First-principles data

In-Zn-O in the amorphous phase (In:Zn at. ratio 2:1), O atom (bonded to 2 In and 2 Zn; 3.45 Å from the defect) at an O vacancy (charge +2; the missing O was bonded to 3 In and 1 Zn; nearest metals In at 2.3 Å, Zn at 2.4 Å, In at 2.7 Å, In at 2.8 Å and In at 3.0 Å) by LAK on r²SCAN geometries (remark: such values missed their lab check; a learned potential made the glass; includes a lasting rearrangement of the glass) → quadrupole coupling C_Q of ¹⁷O -2.51 MHz
α-cristobalite SiO2(101) with 4.9 single silanols per nm², band of the bend of CH bonded to two C and Hf (the 7th highest in wavenumber of 7 such; 2 modes per cell) at the reacting site after the step O-H* + Hf(MeCp)2Me(OMe) → O-Hf(MeCp)Me(OMe)* + MeCpH, 1.6 nm² cell by DFT-PBEsol (remark: not checked against measurements; the product may have lower forms; rough, from few k-points) → infrared intensity (per cell, summed over both in-plane directions) 59 km/mol
step CH₃CH₂I* → CH₃CHI* + H* on COD-precovered Ru(0001) (1.3 COD/nm²), 1.59 nm² cell, cod: 1,5-cyclooctadiene by harmonic transition-state theory on rev-vdW-DF2 (remark: this method missed its lab check on clean surfaces' barriers; a lower path, on which other bonds change too, may exist; any barrier to entering the layer is left out; may be too fast, as any rise to the separated fragments isn't counted; a reactant or product has no intact minimum; further bonds break past the saddle) → log10 of the reaction probability per collision from the gas (300 °C, if the layer doesn't block it) -0.1
the first intermediate in the aqueous cleavage of the Si-O bond of Si(OH)F2-OSiH3 (a cluster model of SiO2) by H3PO4, 1 further explicit water, etchant at 1 mol/L, associative path; at this point: adduct by ωB97M-V/SMD//B3LYP-D4 → Si-O Wiberg bond order (bond to the leaving group) 0.66, intrinsic atomic orbital charge on the central Si 1.98 e, intrinsic atomic orbital charge on the leaving O -1.01 e
indium monophosphide, palladium dopant on an indium site (Pd_In), net spin 3 μB at charge 0 and 2 μB at charge -1 by DFT-r2SCAN (remark: the spin is unsure) → mass-weighted displacement ΔQ between the charge states (0/-1) 2.61 amu^½ Å, largest displacement of an atom between the charge states (0/-1) 0.10 Å
HCl-exposed β-Si₃N₄(10-10) with 4.5 NH₂/nm² and 4.5 NH/nm², after 4.5 HCl/nm² had adsorbed, 1.32 nm² cell by r²SCAN+rVV10 → mean Bader charge before the modification (surface N bonded to 1 H of the added atoms) -1.57 e, mean Bader charge after the modification (surface N bonded to 1 H of the added atoms) -1.50 e
amorphous Ga-Zn oxide (Ga:Zn = 1:5), O atom (bonded to 4 Zn; 3.84 Å from the defect) at interstitial H (charge +1; as a hydroxyl; nearest metals Zn at 2.3 Å, Zn at 2.5 Å, Zn at 2.5 Å, Zn at 2.6 Å and Zn at 2.7 Å) by DFT-r2SCAN (remark: such values missed their lab check; a learned potential made the glass) → quadrupole coupling C_Q of ¹⁷O -1.91 MHz, field-gradient asymmetry η 0.70
a free-standing (112) film of 7 cation layers cut from tetragonal (P42/nmc) Hf0.5Zr0.5O2, indexed on a 3.6 × 3.6 × 5.2 Å cell, Hf and Zr in alternate planes, bare by one-shot HSE06 on r²SCAN+rVV10 orbitals and geometries (remark: not checked against measurements; it may have no barrier to the lower form; only metastable; the k-mesh can miss a band edge) → electron affinity (from the bulk band edge, face with the higher vacuum level) 1.91 eV, electron affinity (from the bulk band edge, face with the lower vacuum level) 1.78 eV
gaseous PH, name: phosphorus monohydride by binary-encounter-Bethe (BEB) theory on G0W0 levels//ωB97X-D3(BJ) (remark: this method missed its lab check) → peak total electron-impact ionization cross section 4.40 Å²
alpha-aluminum(III) oxide (No. 167), hafnium–zinc defect pair (Hf_Al–Zn_Al), charge -1, spin 1/2, about C1 symmetry, nucleus: Hf with 6 O at 1.96 to 2.20 Å, part of the defect and with the most spin by DFT-HSE06 (remark: hardly checked against measurements for such a metal; the orbital term is left out, and may be large; the isotropic part lacks core polarization) → principal ¹⁷⁷Hf hyperfine value (smallest in size) -66.7 MHz, principal ¹⁷⁷Hf hyperfine value (middle in size) -73.1 MHz, principal ¹⁷⁷Hf hyperfine value (largest in size) -129 MHz
reaction CHOH* → CH* + OH* on Al/Cu-terminated η2-CuAl(001) (axes b < c < a) by optB88-vdW//rev-vdW-DF2 (remark: the same calculation in rev-vdW-DF2 missed its lab check) → activation barrier from the adsorbed reactant 0.19 eV
breaking of the germanium–germanium bond in Ge(GeH₃)₂(OH)-GeH₃ (a molecular model of germanium) by the OH⁻ anion with the N(CH₃)₄⁺ cation in water, 3 further explicit waters, etchant at 1 mol/L, its parts already together, direct path with no adduct by ωB97M-V/SMD//B3LYP-D4 (remark: this method missed its lab check) → electronic energy of the reactant complex relative to the separated reactants -66.0 kJ/mol, electronic energy of the intermediate relative to the separated reactants (with the bond broken and a new group on the center) -20.9 kJ/mol, electronic energy of the second transition state relative to the separated reactants (H transfer) 16.9 kJ/mol, electronic energy of the product complex relative to the separated reactants -49.1 kJ/mol
tetragonal moly disilicide (No. 139), iridium interstitial migration by PBEsol on r²SCAN geometries (remark: not checked against measurements; may not be converged with the cell's size) → solution energy at the highest saddle (against bulk Ir) 7.70 eV
monoclinic HfO2 (P21/c), Mg on Hf's site next to interstitial Li, charge 0, spin 1/2, about C1 symmetry, nucleus: Hf with 7 O at 2.08 to 2.25 Å, 2.25 Å from the atom with the most spin by DFT-HSE06 (remark: this charge is never the stable one; the isotropic part lacks core polarization) → isotropic ¹⁷⁷Hf hyperfine coupling a -14.3 MHz, axial ¹⁷⁷Hf hyperfine coupling b (A∥ = a + 2b) -0.69 MHz
Ga-Zn-O in the amorphous phase (Ga:Zn at. ratio 1:1), Ga atom (bonded to 4 O; 3.34 Å from the defect) at an O vacancy (charge +2; the missing O was bonded to 2 Ga and 1 Zn; nearest metals Ga at 2.0 Å, Ga at 2.1 Å, Zn at 2.5 Å, Ga at 3.3 Å and Ga at 3.4 Å) by DFT-r2SCAN (remark: such values missed their lab check; a learned potential made the glass) → quadrupole coupling C_Q of ⁷¹Ga 17.0 MHz, field-gradient asymmetry η 0.47
the reaction AlF3* → AlF2* + F* on Pt(111) by RPBE//rev-vdW-DF2 (remark: this method puts whole depositions too far uphill) → reaction energy (each species adsorbed separately) 1.11 eV
the aqueous cleavage of the Zr-O bond of Zr(OH)3-OZr(OH)3 (a cluster model of ZrO2) by HF2⁻, 3 further explicit waters, etchant at 1 mol/L, a path on which the metal first binds the new group by ωB97M-V/SMD//B3LYP-D4 (remark: this method missed its lab check; includes the metal's uptake of water; the metal may hold too few waters; forms with a further bridge, which can be much lower, were left out) → electronic energy of the reactant complex relative to the separated reactants -149.2 kJ/mol, electronic energy of the first transition state relative to the separated reactants (Zr-F forms) -132.7 kJ/mol, electronic energy of the first intermediate relative to the separated reactants (with the bond whole and a new group other than water on the metal) -208.8 kJ/mol, electronic energy of the second transition state relative to the separated reactants (Zr-F forms) -172.0 kJ/mol, electronic energy of the third transition state relative to the separated reactants (Zr-O forms and Zr-O breaks) -187.6 kJ/mol
rhombohedral Bi₃SbTe₆ (No. 166), tantalum interstitial (Taᵢ), an ordered alloy by DFT-HSE06 (remark: a charge may not be stable; a lower state may be missing; spin-orbit coupling matters here, and is left out; less sure for a partly filled d or f shell; this method missed its lab check) → transition level above valence band (+3/+2) 0.43 eV, transition level below conduction band (+3/+2) 0.29 eV, transition level above valence band (+2/+1) 0.45 eV, transition level below conduction band (+2/+1) 0.27 eV
Zn on Hf's site near the interface of amorphous HfO2 on amorphous InGaZn4O7, 1.0 Å into the amorphous HfO2 from interface 1, at a site bonded to 5 O by HISS (remark: one site in one model; a metastable level in HSE06; involves a charge at which the stack's own anions bond to each other; the same calculation in HSE06 missed its lab check) → transition level above valence band of amorphous InGaZn4O7 (+2/+1) 2.00 eV, transition level above valence band of amorphous InGaZn4O7 (+1/0) 1.62 eV
bare RuAl(110), C atom (in C8H12Pt; bonded to H and 2 C, and to Ru of the surface; C-C 1.46 to 1.47 Å, C-surface Ru 2.16 Å) of reacted Pt(MeCp)Me3 (split into C8H12Pt (on Al and Ru), CH3 (on Al and Ru) and H (on Ru)), coverage 1.00 per nm² by PBEsol ΔSCF on r²SCAN+rVV10 geometries (remark: not checked against measurements; other products may be lower) → core-level C 1s binding-energy shift (relative to C bonded to H, 2 C and Pt in gaseous Pt(MeCp)Me3, C-C 1.43 Å, C-Pt 2.33 Å, after adding the adsorbate-free surface's work function) -0.77 eV
HfCp2Cl2 adsorbed on Hf/N-terminated HfN(100) by rev-vdW-DF2 (remark: this method missed its lab check on binding energies) → harmonic free energy of adsorption at 10 Pa (200 °C) -0.43 eV, harmonic free energy of adsorption at 10 Pa (300 °C) -0.16 eV, harmonic free energy of adsorption at 10 Pa (400 °C) 0.11 eV
p(2×2)-reconstructed clean Si(100) with buckled dimers, one impact of a neutral 35 eV Ar atom, incident along the normal, aimed at a point 0.1 Å from the highest Si atom, on a line that passes 0.10 Å from Si at the top and 1.82 Å from Si 1.4 Å below the top, slab at 0 K by r²SCAN+rVV10 on r²SCAN geometries (remark: not checked against measurements; the slab is thin for this impact; not converged with the k-mesh; one trajectory, not a mean) → lasting energy change (of the relaxed slab and whatever left it, at rest, over the untouched slab and the free projectile) 5.79 eV
amorphous multicomponent oxide with In, Ga and Zn cations in a mole ratio of 1:1:4, Ga atom (neighbours O at 1.80, 1.81, 1.83 and 1.84 Å; nearest metal Zn at 2.99 Å), defect-free, quenched sample 5 by LAK ΔSCF on r²SCAN geometries (remark: not checked against measurements; a learned potential made the glass) → core-level Ga 2p binding-energy shift (relative to its element's mean in the defect-free film) -0.33 eV
beta-gallium sesquioxide, phosphorus dopant on an oxygen site (P_O), on the O site with 3 Ga neighbours at a mean 1.91 Å, net spin 1 μB at charge 0 and 0 μB at charge -1 by DD-r²SCAN (remark: one charge is never the lowest (negative U); the host also self-traps holes; such values missed their lab check) → emission width at 0 K (hole capture at charge -1) 0.50 eV